Crystal  Space group  Case  Functional  Remark  Result
lanthanum chromate(V) (LaCrO4)  No. 88  nonmagnetic calculation  TASK  -  density of states within about 0.4 eV of the Fermi energy 0.783 states/eV per atom
Ga6 Mn1 Os6  No. 71  using the MnFe6Ga6 cell parameters  r²SCAN  -  density of states within about 0.4 eV of the Fermi energy 0.748 states/eV per atom; spin polarization P close to the Fermi level -2.27 %; largest atomic spin magnetic moment 4.133 μ_B
As1 Ca1 Cu4 Sb1  No. 65  -  WC  -  density of states within about 0.4 eV of the Fermi energy 0.247 states/eV per atom
NbSn2  Fddd  -  HSE06  -  density of states within about 0.4 eV of the Fermi energy 0.409 states/eV per atom
Zr6FeCd5  Immm  -  LDA  -  density of states within about 0.4 eV of the Fermi energy 0.809 states/eV per atom
Cr1 Mn1 Ti2 Zr2  No. 63  -  HSE06  doubtful: it relaxed to a cell whose proportions differ from the given one's by over 8%  density of states within about 0.4 eV of the Fermi energy 0.653 states/eV per atom
Mo2 Ru1 Ta1 W2  No. 139  -  LDA  -  density of states within about 0.4 eV of the Fermi energy 0.963 states/eV per atom
Mo3Co4Ni5  P4/mmm  -  LDA  -  density of states within about 0.4 eV of the Fermi energy 1.298 states/eV per atom
Ge3 Ta1 Zr4  No. 140  -  LDA+SOC  -  density of states within about 0.4 eV of the Fermi energy 0.695 states/eV per atom
ordered Hf0.5Ti0.5As0.5Sb0.5  No. 156  P3m1-type order, 12% pairs of dissimilar atoms  HSE12  -  density of states within about 0.4 eV of the Fermi energy 0.374 states/eV per atom
Ni9 Pd2 Pt1  No. 123  using the Fe2PtNi9 cell parameters  v2-sregTM  -  density of states within about 0.4 eV of the Fermi energy 1.217 states/eV per atom; spin polarization P close to the Fermi level -65.01 %; largest atomic spin magnetic moment 0.748 μ_B
Ge5 Se4 Sn1 Te2  No. 25  -  MS-B86bl  -  density of states within about 0.4 eV of the Fermi energy 0.313 states/eV per atom